Simulation summary

BEEF-vdW predicts that a Mg dopant on a Cu site in anti-ReO3 cuprous nitride (1/24 substitution) (remark: doubtful: it includes the strain energy of another functional's geometry) has a substitutional energy of -0.44 eV.

r2SCAN gives Nb substituting for Si in La2SiO5 [P21/c] (1 in 4) a substitutional energy of 2.60 eV.

PBEsol predicts that a S dopant on an O site (3-fold site) in monoclinic Br2 Ca1 H2 O2 Pb1 [No. 8] (1/8 substitution) has a substitutional energy of 3.04 eV.

LDA gives Cd substituting for Zn (site 3 of 4) in Zn6SSe5 [Pmm2] (1 in 24) (remark: doubtful: it includes the strain energy of another functional's geometry) a substitutional energy of 0.48 eV.

WC gives a S dopant on an As site (site 1 of 4) in rhombohedral As4 Cd1 In4 Se1 [No. 160] (1/16 substitution) (remark: doubtful: it includes the strain energy of another functional's geometry) a substitutional energy of -0.43 eV.

PBEsol gives a Hf dopant on a Ca site in orthorhombic Ca2 In8 Sn1 [No. 65] (1/6 substitution) a substitutional energy of 1.12 eV.

r2SCAN predicts that a Mn dopant on a Co site (site 1 of 2) in monoclinic Co2 O5 Sr2 [No. 8] (1/8 substitution) (remark: doubtful) has a substitutional energy of -2.86 eV.

PBEsol gives a Sn dopant on a Sb site in hexagonal Sb2 Ti6 V1 [No. 189] (1/6 substitution) a substitutional energy of 0.51 eV.

r2SCAN+rVV10 gives a Zr dopant on a Hf site in trigonal Hf1 P1 Ti1 [No. 157] (1/9 substitution) (remark: doubtful: it includes the strain energy of another functional's geometry) a substitutional energy of -0.27 eV.

HSE06 gives a Pb dopant on an Al site in rhombohedral Al1 As1 Ga4 Sb4 [No. 160] (1/4 substitution) a substitutional energy of 1.57 eV.

r2SCAN gives a C dopant on a N site (site 2 of 3) in trigonal Hf3 N6 Ti1 Zr2 [No. 164] (1/24 substitution) a substitutional energy of 1.35 eV.

LDA predicts that Au substituting for Si in Cu2CdSiS4 [Pmn21] (1 in 4) (remark: doubtful: it includes the strain energy of another functional's geometry) has a substitutional energy of 3.49 eV.

rev-vdW-DF2 gives a Cd dopant on an Ag site in tetragonal Ag1 Ca4 Mg1 [No. 123] (1/4 substitution) (remark: doubtful: it includes the strain energy of another functional's geometry) a substitutional energy of -0.06 eV.

r2SCAN predicts that a Si dopant on an Al site (9-fold site) in tetragonal Al3 Ru1 [No. 136] (1/24 substitution) has a substitutional energy of 0.55 eV.

r2SCAN gives Hf substituting for Ti in YTi2Co3 [P4/mmm] (1 in 8) (remark: doubtful: the cells may be in different spin or electronic states, so their differences needn't come from the stated change) a substitutional energy of -2.37 eV.

r2SCAN+SOC gives a Zr dopant on a Nb site in cubic Mo5 Nb3 [No. 229] (1/12 substitution) (remark: doubtful: it includes the strain energy of another functional's geometry) a substitutional energy of 0.43 eV.

PET-MAD-S 1.6 (machine-learned potential) gives Ag substituting for Zn in FrZnAs [P-6m2] (1 in 12) a substitutional energy of 0.86 eV.

LDA predicts that Mn substituting for Zn in ZnTe [F-43m] (1 in 16) (remark: doubtful: it includes the strain energy of another functional's geometry) has a substitutional energy of 1.11 eV.

PET-OMAD-S (machine-learned potential) gives a Te dopant on a S site in orthorhombic C1 Li1 N1 S1 [No. 62] (1/16 substitution) a substitutional energy of 1.52 eV.

MS1 predicts that a Na dopant on a Sc site in trigonal discandium carbide (Sc₂C) [No. 164] (1/18 substitution) (remark: doubtful: it includes the strain energy of another functional's geometry) has a substitutional energy of 2.36 eV.

SevenNet-l3i5 (machine-learned potential) gives Ag substituting for Mg in Mg3Y3PtPd2 [P31m] (1 in 9) a substitutional energy of 0.14 eV.

r2SCAN+SOC gives a W dopant on an Au site in A15 Ti₃Au (1/8 substitution) (remark: doubtful: it includes the strain energy of another functional's geometry) a substitutional energy of 2.09 eV.

PBEsol predicts that a Sc dopant on a Zr site in tetragonal Pd9 Zn1 Zr2 [No. 123] (1/4 substitution) has a substitutional energy of 0.10 eV.

HSE06 gives a Li dopant on a Na site in orthorhombic Cs1 H3 Na2 [No. 71] (1/18 substitution) a substitutional energy of -0.18 eV.

AM05 gives an As dopant on a S site in orthorhombic Cd1 Mg1 S1 Te1 [No. 24] (1/8 substitution) (remark: doubtful: it includes the strain energy of another functional's geometry) a substitutional energy of 2.38 eV.

r2SCAN gives Al substituting for Ga (12-fold site) in Zr3IrGa5 [P31m] (1 in 15) a substitutional energy of -0.33 eV.

r2SCAN gives an Au dopant on a Sn site in A15 niobium stannide (1/8 substitution) a substitutional energy of 0.63 eV.

PBEsol gives a Li dopant on an Ag site in tetragonal Ag1 Pt2 Sc1 [No. 139] (1/8 substitution) a substitutional energy of -0.57 eV.

LDA predicts that Pb substituting for Al (site 1 of 2) in D022 VAl3 [I4/mmm] (1 in 27) (remark: doubtful: it includes the strain energy of another functional's geometry) has a substitutional energy of 2.40 eV.

vdW-DF-cx predicts that a Ni dopant on a Ru site in tetragonal Al2 Ru1 Sc3 [No. 123] (1/4 substitution) (remark: doubtful: it includes the strain energy of another functional's geometry) has a substitutional energy of 0.48 eV.

HSE06+D3(BJ) predicts that an As dopant on a Se site (site 3 of 4) in trigonal Hf3 Se8 Ti1 [No. 164] (1/24 substitution) has a substitutional energy of 1.84 eV.

r2SCAN gives a Cr dopant on a Re site in cubic F6 Na1 Re1 [No. 225] (1/4 substitution) (remark: doubtful: the run may have ended in a false, metastable or unconverged electronic or spin state) a substitutional energy of -1.01 eV.